First-principles data

r2SCAN predicts that Li₂ZrTeO₆ (R3) has a clamped-ion dielectric permittivity ε(∞) of 3.97, a lowest zone-center optical phonon frequency of 175 cm⁻¹, a wavenumber of the highest vibrational mode at the Brillouin zone center with TO–LO splitting of 831 cm⁻¹ and a mean infrared-active phonon frequency of 223 cm⁻¹.

r2SCAN predicts that ScSeBr (Pmmn) has a clamped-ion dielectric permittivity ε(∞) of 5.70.

r2SCAN predicts that RbCuTiTe₃ (C222₁) has a clamped-ion dielectric permittivity ε(∞) of 6.68, a lowest zone-center optical phonon frequency of 16 cm⁻¹ and a wavenumber of the highest vibrational mode at the Brillouin zone center with TO–LO splitting of 331 cm⁻¹.

r2SCAN predicts that La₂MgO₄ (Cmce) has a clamped-ion dielectric permittivity ε(∞) of 4.46, a lowest zone-center optical phonon frequency of 62 cm⁻¹, a wavenumber of the highest vibrational mode at the Brillouin zone center with TO–LO splitting of 704 cm⁻¹, a frequency of the softest polar mode of 100 cm⁻¹ and a zero-frequency birefringence of 2.29.